Computed values

Q: What does r2SCAN+D3(BJ) give for AcHFI (R3m)?
A: The average electron effective mass is 0.83 m0.

Task: estimate the OFR2 result for Mn₂PtNi₃ (P4/mmm, #123) (remark: doubtful: it includes the strain energy of another functional's geometry).
Answer: formation enthalpy -0.09 eV atom⁻¹

Task: estimate the r²SCAN result for ZnInAsS (R3m).
Answer: calculated energy gap 0.50 eV

Q: What does MACE-MPA-0 (machine-learned potential) give for CuNiO₂ (Pmmm, #47) (superlattice period 1 + 1) (remark: doubtful: it relaxed to a cell whose proportions differ from the given one's by over 8%)?
A: The compression modulus is 127 GPa.

Task: estimate the r²SCAN result for U₂BiSbTe₂ (P2₁/m, #11) (superlattice period 2 + 2).
Answer: electronic density of states near the Fermi level (within about 0.4 eV) 0.928 states/eV per atom, electron spin polarization in an energy window around EF 82.91 % and highest spin moment of any atom 2.702 Bohr magnetons

Q: What does HSE06 give for CoSi₂ (I4/mcm, #140)?
A: The calculated energy gap is 0.00 eV.

Task: estimate the SevenNet-l3i5 (machine-learned potential) result for Sc2Hf4AsP (Amm2) (1 + 1 superlattice).
Answer: compression modulus 114 GPa

Task: estimate the AFQMC result for 3R-CuGaO₂.
Answer: cohesive energy per atom 4.597 eV atom⁻¹

Task: estimate the PBEsol result for Ca₂La₂Zn₂Al (R3m, #160) (superlattice period 4 + 4).
Answer: V/N 27.3 Å^3/atom

Q: What does HSE06 give for InBiV₂O₈ (I4̄, #82) (superlattice period 1 + 1)?
A: The median energy of optical excitations is 7.303 eV.

Task: estimate the HSE06 result for YSn (Cmcm).
Answer: formation enthalpy -0.88 eV atom⁻¹

Q: What does WC give for Ta₃Fe (Cmcm, #63)?
A: The electronic density of states near the Fermi level (within about 0.4 eV) is 0.835 states/eV per atom.